At the r²SCAN level, Ni8Sn (space group I4/mmm) (+3% equibiaxial strain in (001), other strain components zero) shows a mean nearest-neighbour distance of 2.482 Å, a minimum first-shell distance around Ni of 2.454 Å and a longest center-to-vertex distance in the Ni coordination polyhedron of 2.717 Å.
At the LDA level, ordered In0.2Al0.8N (space group I-4) shows a V/N of 11.1 Å3/atom.
At the PBEsol level, Mo2IrRh (space group P4/mmm) (+1.6% equibiaxial strain in (001)) (remark: without LO-TO splitting) shows a highest optical phonon frequency at Γ of 193 cm^-1.
According to mBJ, Na2TaBiO6 (space group R3) has an electron band mass of 0.44 m_e.
According to r²SCAN, LiMg2GaS4 (space group I-42m) (remark: without LO-TO splitting) has a highest optical phonon frequency at Γ of 356 cm^-1.
At the SevenNet-0+D3(BJ) (machine-learned potential) level, Sc2YAl2N5 (space group R3m) shows an incompressibility of 241 GPa.
At the MS2 level, ordered PtGe0.5Si0.5 (space group Fm-3m) shows a V/N of 14.7 Å3/atom.
According to HSEsol, Sc2AlN3 (space group P-3m1) (-1% equibiaxial strain in (0001)) has a theoretical lowest direct bandgap of 2.926 eV, a ΔE vs. the undeformed cell of 3.932 meV per atom and an average in-plane stress (tensile positive) of -6.080 GPa.
At the PET-OMat-S+D3(BJ) (machine-learned potential) level, Sn3GeO8 (space group P-4m2) (+1% biaxial strain in the (110) plane) shows a V/N of 13.3 Å3/atom.
According to r²SCANh, SrZnOTe (space group P63mc) (-1.5% biaxial strain in the (10-10) plane) has a theoretical band gap of 3.07 eV.
According to HSE06, silver indium telluride (AgInTe2) (space group R3m) has a DOS near E_F (about ±0.2 eV) of 0.059 states/eV per atom.
According to PBEsol, Ca2MgTe2S (space group Immm) has a ΔH_f of -1.52 eV per atom.
At the r²SCAN level, RuPtO4 (space group Cmmm) (6 GPa) shows a DOS near E_F (about ±0.2 eV) of 0.567 states/eV per atom.
According to SevenNet-0+D3(BJ) (machine-learned potential), chalcopyrite ZnSiSb2 has a lowest zone-center optical phonon frequency (negative if imaginary) of 37.42 cm^-1.
According to LDA, LaIrSb (space group I41md) (remark: doubtful: it includes the strain energy of another functional's geometry) has a ΔH_f of -0.80 eV per atom.
At the PBEsol level, NaCa2PO (space group P4/mmm) (remark: doubtful) shows a total (electronic + ionic) dielectric constant of 27.9.